Computed values

1. Nb2CoGa3 (space group P63/mmc): DFT (r2SCAN) magnetization M 0.00 μB per atom
2. beta-ZnP2 (space group P21/c): r²SCAN+rVV10 magnetization M 0.00 μB per atom
3. Ga2GeRh5 (space group Pbam): DFT (r2SCAN) magnetization M 0.00 μB per atom
4. LiCuIn4 (space group I422): DFT (r2SCAN) magnetization M 0.00 μB per atom
5. PdSe (space group P42/m): DFT (r2SCAN) magnetization M 0.00 μB per atom
6. DyCr4Al8 (space group I4/mmm): r²SCAN+rVV10 (remark: 4f moments left out) magnetization M 0.00 μB per atom
7. B3NiW3 (space group Cmcm): DFT (r2SCAN) magnetization M 0.00 μB per atom
8. cubic NZr: r²SCANh magnetization M 0.00 μB per atom
9. Ca2CdSe5Zn2 (space group I-4m2): r²SCAN+rVV10 magnetization M 0.00 μB per atom
10. Ag32HfY31 (space group Im-3m): DFT (r2SCAN) magnetization M 0.00 μB per atom
11. NS3Y4 (space group I4/mmm): DFT (r2SCAN) magnetization M 0.00 μB per atom
12. Cu2MgSnTe4 (space group I-42m): r²SCANh magnetization M 0.00 μB per atom
13. CaMo2O4 (space group Fd-3m): r²SCAN+U magnetization M 0.00 μB per atom
14. CaRh2B2C (space group I4/mmm): DFT (r2SCAN) magnetization M 0.00 μB per atom
15. Er2CuGa (space group P4/mmm): DFT (r2SCAN) (remark: 4f moments left out) magnetization M 0.00 μB per atom
16. O9ScV3 (space group C2/c): r²SCAN+rVV10 magnetization M 0.00 μB per atom